{"compound": "fluorinated monoclinic HfO2(001) with 7.6 bridging F per nm², then modified by replacing O with 2 F at 5.7 per nm²", "system": "recoil ejection of F from the surface, fluorine at a depth of 2.37 Å from the slab's highest atom, attached through 3 F–Hf bonds, recoiling perpendicularly outward, 0 K, 1.06 nm² cell", "method": "DFT (r2SCAN)", "remark": "on a coarse k-mesh that may miss the band edges", "calculated slab band gap before the recoil [eV]": 4.72}
{"compound": "third saddle point on the path by which the H2F3⁻ anion cleaves the Si–N bond of the silicon nitride model compound Si(NH2)(OH)2-NHSiH3 in water", "system": "3 further explicit waters, etchant at 1 mol/L, associative path; at this point: Si-N breaks", "method": "ωB97M-V/SMD//B3LYP-D4", "Wiberg bond index (WBI) for the Si-N bond to the departing group": 0.10, "intrinsic atomic orbital (IAO) charge on the Si center [e]": 1.95, "intrinsic atomic orbital (IAO) charge of the departing nitrogen [e]": -1.02}
{"compound": "HfO2/SiO2 on Si(001)", "system": "O atom (bonded to 2 Si at 1.65 to 1.66 Å with an angle of 145°; 1.7 Å from the defect's centre; 0.1 Å into the Si from the Si/SiO2 interface at the channel's upper face) at a Si dangling bond (backed by two Si and one O) (charge 0; spin moment 1 μB; 0.6 Å into the Si from the Si/SiO2 interface at the channel's upper face) in a stack", "method": "PBEsol ΔSCF on HSE06 geometries", "remark": "atoms' shifts narrowly missed their lab check; one small model of the interface", "initial-state O 1s binding energy shift relative to the same atom in the defect-free structure [eV]": 0.02, "final-state contribution to the O 1s core-level shift relative to the same atom without the defect [eV]": -0.14}
{"compound": "wurtzite AlN", "space_group": "P63mc", "system": "S on N's site next to a vacancy of N, in its lowest form at each charge", "method": "DFT (r2SCAN)", "remark": "not checked against measurements", "(+/0) CTL above the VBM [eV]": 3.57, "pressure coefficient of the (+1/0) transition level relative to the valence band maximum [meV/GPa]": 7, "∂(E_CBM − ε(+1/0))/∂P [meV/GPa]": 35}
{"compound": "regular Si-Si bond adjacent to the SiO2-on-relaxed-Si0.25Ge0.75(001) interface", "system": "0.7 Å into the Si0.25Ge0.75 from interface 2, total charge 0, reaction: Si-Si + H2O → Si-OH + H-Si", "method": "r²SCAN+rVV10 + transition-state theory with a kT/h prefactor", "remark": "one path at one site in one model; the bonds that change differ from those named; not checked against measurements", "log10 kr (s⁻¹, ZPE-corrected, T = 125 °C)": -5.6, "log10 kr (s⁻¹, ZPE-corrected, T = 400 °C)": 2.2}
{"compound": "4H-silicon carbide", "system": "pair made of Mg replacing Si and C on the Si site (Mg(Si)–C(Si)), 4H polytype, charge 0, spin 1, on the hexagonal site of Si and the quasi-cubic site of Si, about C1 symmetry, nucleus: C with 3 Si at 1.82 to 1.83 Å and 1 Mg at 2.09 Å, 3.12 Å from the atom with the most spin", "method": "PBEsol on HSE06 geometries", "remark": "the ground state is unsure", "¹³C Fermi contact term a [MHz]": 5.83, "dipolar ¹³C hyperfine coupling constant T (A∥ = a_iso + 2T) [MHz]": 8.04, "Voronoi spin population of the atom [electrons]": 0.170}
{"compound": "amorphous Ga-Zn mixed oxide with a molar Ga-to-Zn ratio of 1:5", "system": "Zn atom (neighbours O at 1.96, 2.00 and 2.09 Å; nearest metal Zn at 2.75 Å; 2.11 Å from the defect) with the most spin in its sphere at an O vacancy holding one H (charge 0; as H on metal; the missing O was bonded to 4 Zn; nearest metals Zn at 2.0 Å, Zn at 2.0 Å, Zn at 2.1 Å, Zn at 2.3 Å and Zn at 3.5 Å)", "method": "HSE06 on r²SCAN geometries", "remark": "not checked against measurements; a learned potential made the glass; it may ionize in a larger cell; the isotropic part lacks core polarization; this form is never the stable one in HSE06", "isotropic HFCC of ⁶⁷Zn [MHz]": 359, "⁶⁷Zn hyperfine principal value (smallest in magnitude) [MHz]": 347, "principal value of A(⁶⁷Zn) with the second-largest magnitude [MHz]": 350, "largest-magnitude principal value of the ⁶⁷Zn hyperfine tensor [MHz]": 380}
{"compound": "surface-hydroxylated (0001) α-Al2O3 (areal density of bridging OH = 15.3 nm⁻²)", "system": "O atom (in a molecule with no bond to the surface; bonded to H and C; accepting 2 H bonds from O, donating an H bond to O) of intact adsorbed BuOH, adsorbate coverage of 0.73 per nm²", "method": "r²SCAN ΔSCF on r²SCAN+rVV10 geometries", "remark": "not checked against measurements", "core-level O 1s binding-energy shift (relative to O bonded to H and C in gaseous BuOH) [eV]": -1.93, "initial-state part of the O 1s shift (relative to O bonded to H and C in gaseous BuOH) [eV]": -0.49, "final-state (screening) part of the O 1s shift (relative to O bonded to H and C in gaseous BuOH) [eV]": -1.44}